Calculated properties

| crystal | theory | remark | calculated gap with tail states [eV] |
|---|---|---|---|
| 1:1:4 amorphous In-Ga-Zn oxide (In:Ga:Zn atomic ratio) | hybrid DFT (HSE06) | a learned potential made the glass; this method's gaps are too narrow, to judge by measurements; larger cells give narrower gaps | 2.37 |